Calculated properties

Compound  Case  Functional  Remark  Magnitude of the strongest ⁷¹Ga NMR quadrupolar coupling C_Q among 9 such Ga sites [MHz]  1σ site-to-site scatter of the unsigned ⁷¹Ga quadrupole coupling C_Q (e²qQ/h) for 9 sites where the atom in question is Ga [MHz]  Average absolute C_Q of ⁷¹Ga, 5 sites with 3 O and 1 H neighbours [MHz]  Average absolute C_Q of ⁷¹Ga, 4 sites with 4 O and 1 H neighbours [MHz]
amorphous indium gallium zinc oxide with an atomic ratio of In:Ga:Zn = 1:2:1  nearest metal to an H on metal at an O vacancy holding two H (charge 0)  r2SCAN  such values missed their lab check; a learned potential made the glass; some sites include a lasting rearrangement of the glass  25.9  6.8  19.7  16.8